At the PBE0-D3(BJ) on r²SCAN+rVV10 geometries level, the reaction Si-N + H2 → Si-H + H-N of one molecule with one Si-N bond in amorphous SiOCN containing 11 atomic percent hydrogen (modeled as Si40O40N18C10H14) (for one typical Si–N bond of length 1.71 Å, Si bound to 1 O and 3 N, departing N bound to 3 Si, Si–N–Si angles of 117° and 135° to this bond) (remark: the glass is a bond-switching model) shows a computed zone-center band gap of the bare supercell before adding the molecule of 6.67 eV and a computed band gap Eg of the simulation cell (Γ point, pre-reactive complex) of 6.70 eV.